{"formula": "Sn3Ti2SSe9", "sg": "P1", "case": "Bi incorporated on the Se sublattice (site 6 of 9), 1 in every 18 substituted", "xc": "rVV10", "density of states N(E) averaged over approximately EF ± 0.4 eV [states/eV per atom]": 0.300}